Computed values

When the (11-20) surface of YAl2Ge2 (space group P-3m1) (8.5 Å film) is calculated with LDA, the calculated band gap is 0.00 eV.
We ran r2SCAN0 on CdCl2-type NiCl2 (space group R-3m) and found that its magnetic moment is 0.67 μB per atom.